DFT results

Calculations on Ba₃OS₂ (P-3m1, No. 164) (uniaxially strained by +1.6% along [1-100]) with MACE-MPA-0 (machine-learned potential) (remark: without LO-TO splitting) yield a highest phonon wavenumber at q = 0 (without LO–TO splitting) of 296 cm⁻¹. With GGA-PBEsol, we obtain for nickel germanide (Pmmn, No. 59) (lattice parameters set to NiSi values) a density of states N(E) averaged over approximately EF ± 0.2 eV of 0.272 states/eV per atom and a ⟨vF⟩ of 6.473 10⁵ m/s. With r²SCAN, we obtain for YScSb₂ (R-3m, No. 166) a C33 of 105.0 GPa, a C44 of 52.79 GPa, a Hill-averaged Poisson ratio of 0.249, a vL (polycrystal) of 4.608 km s⁻¹, a transverse elastic wave velocity in the polycrystal of 2.665 km s⁻¹ and a ΘD (elastic) of 291.1 K. Calculations on CsRbNaAlH₆ (F-43m, No. 216) (-1% equibiaxial strain in (001)) with SCAN yield a V/N of 14.7 A^3/atom. With MACE-MPA-0 (machine-learned potential), we obtain for BaCa₂Zn₃O₃S₃ (R3, No. 146) a formation energy per atom of -1.88 eV atom⁻¹. With MS-PBEl, we obtain for Ba₂LaPt₃Sn₃ (R32, No. 155) a formation energy per atom of -0.82 eV atom⁻¹. With SevenNet-0 (machine-learned potential), we obtain for Ti₃Mo₂Si₂C₇ (R3m, No. 160) ((0001)-plane biaxial strain: -2.25%, cell clamped out of plane) a strain energy per atom of 15.36 meV atom⁻¹ and an avg. in-plane stress (+ = tension) of -9.318 GPa. Calculations on W5Cu (P4/mmm) (on the lattice of Nb5Cu) with DFT-LDA yield a density of states N(E) averaged over approximately EF ± 0.2 eV of 0.658 states/eV per atom. Calculations on Sc₂Au₂ZnCu (I4/mmm, No. 139) with GGA-PBEsol yield a K0 of 122 GPa. Calculations on ReRh2 (Cmcm) (at 2.5 GPa) with PET-OMat-S (machine-learned potential) yield a V/N of 14.1 A^3/atom. With rVV10, we obtain for Ca₂VI₆ (P-31m, No. 162) (remark: doubtful) a me* of 2.00 m_0. Calculations on Ba₃SrCaO₅ (Cm, No. 8) with r²SCAN yield an average distance from Ba to its 6 nearest neighbors of 2.728 Å.